Calculated properties

Mo2Ge (I4/mcm, no. 140) was studied in PET-MAD-S 1.6 (machine-learned potential), where its highest zone-centre vibration of the computed cell equals 335.6 cm⁻¹.

Within r2SCAN, BaLaCuS2Te (Cmcm, no. 63) is found to have a highest zone-centre vibration of the computed cell of 264.7 cm⁻¹.